Computed values

Formula & Symmetry & System & Functional & Result & experiment \\
\hline
Lu$_{2}$S$_{2}$Te & No. 71 & (010)-oriented surface, 10.4 Å thick & HSE06 & computed smallest direct gap 2.855 eV & - \\
CaBi$_{2}$O$_{4}$ & No. 12 & - & HSE03 & computed smallest direct gap 2.988 eV & - \\
In$_{2}$S$_{3}$ & No. 55 & - & HISS & computed smallest direct gap 2.528 eV; hole mass (harmonic mean over directions) 0.693 m_e & In2S3 (β, I41/amd): smallest direct gap 2.0 eV (300 K, optical) \\
RhPoAt & No. 12 & freestanding sheet, number of layers: 1 & N12-SX & computed smallest direct gap 1.706 eV & - \\